Computed values

crystal & symmetry & theory & remark & E$_{mix}$ (ref. HfTe$_{3}$ and TiTe$_{3}$, both P21/m) [meV/atom] \\
\hline
ordered Hf$_{0.5}$Ti$_{0.5}$Te$_{3}$ & P1, No. 1 & HSE12s & doubtful: it includes the strain energy of another functional's geometry & 6.202 \\